HSE06@PBE run on rutile MgF2 (P42/mnm), -2% biaxial strain in the (001) plane finished: calculated bandgap = 9.6 eV; vs experiment: unstrained MgF2 (P42/mnm): band gap 12.0 eV
DFT-PBEsol run on VCrP (P-62m), on the lattice of TiCrP finished: calculated bandgap = 0.0 eV
GW (G0W0 from HSE06) run on hexagonal La2O3 (P-3m1) finished: calculated bandgap = 5.7 eV; vs experiment: band gap 5.5 eV
DFT-PBEsol run on CsZn2I5 (C2) finished: calculated bandgap = 3.1 eV